Computed values

Calculations on the reaction AlI* + 2 F* → AlF2I(g) at the added Al atom (originally bonded to 5 F) on alpha-AlF3 (01-12) slab with one surplus AlF3 formula unit on the surface (in-plane supercell area: 1.92 nm2) with RPBE//r2SCAN+rVV10 (remark: not checked against measurements) yield a desorption energy of the etching product of 1.62 eV.
With ωB97M-V//r2SCAN+rVV10, we obtain for the reaction Ga(Me2amd)2* + F* → Ga vacancy + GaF(Me2amd)2(g) (Me2amd = N,N'-dimethylacetamidinate) at a top Ga atom (originally bonded to 3 F and 2 O) on fluorinated (010)-oriented beta-phase Ga2O3, fluorine areal density 11.6×10¹⁴ cm⁻² (in-plane supercell area: 1.37 nm2) (remark: not checked against measurements; a state may be metastable; the surface is metastable, as it has a lower form) a desorption energy of the etching product of 5.65 eV.
With r2SCAN+rVV10, we obtain for the reaction ZnCl2* → Zn vacancy + ZnCl2(g) at a top Zn atom (originally bonded to 5 F) on ZnF2(110) (in-plane supercell area: 1.65 nm2) (remark: not checked against measurements; a state may be metastable) a desorption energy of the etching product of 3.27 eV.
With RPBE//r2SCAN+rVV10, we obtain for the reaction La(C2H5)* + 2 F* → La vacancy + LaF2(C2H5)(g) at a top La atom (originally bonded to 9 F) on LaF3(0001) (in-plane supercell area: 1.33 nm2) (remark: not checked against measurements) a desorption energy of the etching product of 2.54 eV.
Calculations on the reaction Hf(hfac)* + 3 F* → Hf vacancy + HfF3(hfac)(g) at a top Hf atom (originally bonded to already come out onto the surface, 6.3 Å from its site, and has 6 F) on fluorinated monoclinic HfO2(-111) surface at a F coverage of 18.3 nm⁻² (for a reconstructed variant of the surface, lateral cell area 1.31 nm²) with ωB97M-V//r2SCAN+rVV10 (remark: not checked against measurements; the surface has many rebuilt forms, and lower ones may exist; the surface is metastable, as it has a lower form) yield a desorption energy of the etching product of 3.31 eV.
With RPBE//r2SCAN+rVV10, we obtain for the reaction Ni(NMe2)2* → Ni vacancy + Ni(NMe2)2(g) at a top Ni atom (originally bonded to 5 Cl) on NiCl2(10-14) (in-plane supercell area: 1.44 nm2) (remark: not checked against measurements; its electronic state is in doubt) a desorption energy of the etching product of 0.58 eV.
With rev-vdW-DF2//r2SCAN+rVV10, we obtain for the reaction Al(NH3)2* + 3 F* → Al vacancy + AlF3(NH3)2(g) at a top Al atom (originally bonded to 3 O and 3 F) on fluorinated α-Al2O3(0001), with 15.3 F per nm² (1.37 nm² cell) (remark: not checked against measurements) a desorption energy of the etching product of 1.95 eV.
Calculations on the reaction Hf(CH3)3* + F* → HfF(CH3)3(g) at the added Hf atom (originally bonded to 6 F) on HfF4(100) with a single extra HfF4 formula unit (in-plane supercell area: 1.52 nm2) with r2SCAN+rVV10 (remark: not checked against measurements) yield a desorption energy of the etching product of 1.79 eV.